Calculated properties

Sc3NiAl3Ge2 (P-62m) by r2SCAN => colour CIELAB (L*) 76, colour CIELAB (a*) 2, colour CIELAB (b*) 0.00, colour CIELAB (C*) 2
Y2NiRh3Ga4 (P-4m2) by r2SCAN => colour CIELAB (L*) 79, colour CIELAB (a*) 1, colour CIELAB (b*) 0.00, colour CIELAB (C*) 1
In5Te (Cmmm) by r2SCAN => colour CIELAB (L*) 91, colour CIELAB (a*) -1, colour CIELAB (b*) 1, colour CIELAB (C*) 1
CaMg3Ag4 (P4/mmm) by r2SCAN => colour CIELAB (L*) 94, colour CIELAB (a*) -1, colour CIELAB (b*) 2, colour CIELAB (C*) 2
ZrRh4Zn2Al (P4/mmm) by r2SCAN => colour CIELAB (L*) 77, colour CIELAB (a*) -3, colour CIELAB (b*) 2, colour CIELAB (C*) 3
TmCo4B (P6/mmm) by r2SCAN => colour CIELAB (L*) 81, colour CIELAB (a*) 1, colour CIELAB (b*) 5, colour CIELAB (C*) 5
La3Cu7Si4 (C2/m) by r2SCAN => colour CIELAB (L*) 76, colour CIELAB (a*) 0.00, colour CIELAB (b*) 0.00, colour CIELAB (C*) 0.00
ordered V3In0.5Ga0.5 (Pm-3) by r2SCAN => colour CIELAB (L*) 80, colour CIELAB (a*) -3, colour CIELAB (b*) 2, colour CIELAB (C*) 3